DFT results

According to PBEsol, the (110) surface of Ni3In4 (C2/m) (7.8 Å film) (remark: doubtful) has an electronic DOS in a window of about ±0.2 eV centered on the Fermi energy of 0.718 states/eV per atom. At the r2SCAN level, the SnAg3(10-10) surface (P63/mmc, hexagonal) (10.3 Å film) shows a surface energy of 0.71 J m⁻². According to LDA, the BeSiSb2(110) surface (I-42d, tetragonal) (6.1 Å film) (remark: doubtful: it includes the strain energy of another functional's geometry) has a surface energy of 0.99 J m⁻². At the HSE06 level, the neutral point defect V(Ir) in AlIr2HfSr (I-4m2, tetragonal) (25-atom cell, from the pure elements) (remark: doubtful: it includes the strain energy of another functional's geometry) shows an E_form of 2.76 eV.